LiSb3O4Cl2 [Amm2] by r2SCAN => directionally averaged hole effective mass (harmonic mean) 0.900 mₑ
tetragonal Zn4PdCu2 [I4/mmm] by r2SCAN => 300 K lattice-scattering resistivity in the basal plane 15.28 μΩ-cm, c-axis electron-phonon resistivity at 300 K 8.454 μΩ-cm, electron-phonon coupling strength λ 0.340, electron mean free path at 300 K 13.35 nm
tetragonal Ga4CN2O [I-42m], on the lattice of Al4CN2O by HSE12s => computed Eg 3.5 eV
InGaSb2 [P-4m2], +5.4% shear strain between [110] and [001] by r2SCAN => min. optical phonon freq. at Γ (imag. as negative) 37.87 1/cm